First-principles data

formula  space group  functional  total magnetic moment per atom [μ_B/atom]
Re$_3$B  #62  PBE  0.0
sodium iodate  #62  r2SCAN  0.0
zircon-type thorium orthosilicate  -  r2SCAN  0.0
Ca2Bi4O7I2  Cmm2  r²SCAN+rVV10  0.0
ReHfKO$_6$  #46  r2SCAN  0.0
PtFe$_3$Y$_2$  #166  PBE  1.0
CeBa$_3$Te$_7$  #44  r²SCAN+rVV10  0.0
GdB$_9$  #123  r2SCAN  0.7
Li3Mg3Cu2  I-4m2  r2SCAN  0.0
CsAlF4  P4/mmm  HSE06  0.0
O3-NaRhO2  R-3m  r2SCAN  0.0
Y$_4$AsP$_2$  #166  r²SCAN+rVV10  0.0
CoSnF7  Cmcm  r²SCAN+U  0.0
MnO2  Fd-3m  r²SCANh  0.0
Al$_5$Fe$_7$Y  #44  r2SCAN  1.2
yttrium nickelate  #148  r²SCAN+U+rVV10  0.2